Ba8As3PCl4 (R-3m)
functional: r2SCAN+rVV10
mean electron mass: 0.48 electron masses

C16H14NPS2 (Pc)
functional: r2SCAN+rVV10
mean electron mass: 14.00 electron masses

PbRuP2O8 (C2/m)
functional: r²SCAN
mean electron mass: 6.20 electron masses

ReK2BrCl6 (P1)
functional: r2SCAN+rVV10
mean electron mass: 3.10 electron masses

PbCu2Se2O6Br2 (Cmcm)
functional: r²SCAN
mean electron mass: 2.60 electron masses

monoclinic Ag2CO3
functional: r²SCAN
mean electron mass: 0.73 electron masses

MgCdAsO4F (C2/c)
functional: r²SCAN
mean electron mass: 0.37 electron masses

K2Cu(SeO4)2 (P-1)
functional: r²SCAN
mean electron mass: 11.00 electron masses

YHS (P-6m2)
functional: r²SCAN
mean electron mass: 0.32 electron masses

Rh2VScSb2 (Pmn2_1)
functional: r²SCAN
mean electron mass: 1.40 electron masses

GeOSe (P-4)
functional: r²SCAN
mean electron mass: 0.40 electron masses

NbFeBa2O6 (P6_3/mmc)
functional: r2SCAN+U
mean electron mass: 1.80 electron masses